1. thermal ALD-Ir on Ir(111) (precursor: Ir(MeCp)(chd), reactant: N₂O), doses: 10 Pa for 2 s then 100 Pa for 10 s, with 5 s purges, chd: 1,3-cyclohexadiene: a mean-field microkinetic model on optB88-vdW//rev-vdW-DF2 (worse than guessing on published processes) (remark: this model missed its lab check; the model has no sink for the precursor's carbon, so any that stays limits growth; no growth of Ir, with solid C favoured; that may be false, as this functional puts deposition too far uphill; not yet steady) net Ir loading per cycle at T = 100 °C 0.087 atoms/nm²